DFT results

hybrid DFT (HSE06) gives Tl_{i}^0 in rhombohedral CsNaTlBi (space group R3m, rhombohedral) (periodic cell with 32 atoms) (remark: doubtful) a net spin magnetization integrated over the cell of 0.993 Bohr magnetons.